Calculated properties

When the acid dissociation [HfCl(OH)(H2O)6]²⁺ ⇌ [HfCl(OH)2(H2O)4]⁺ + H2O + H⁺ in water is calculated with ωB97M-V/C-PCM//B3LYP-D4 with no outer waters and a literature proton hydration energy (remark: the same calculation in ωB97M-V/SMD missed its lab check), the dissociation constant (pKa, 25 °C) is -7.4.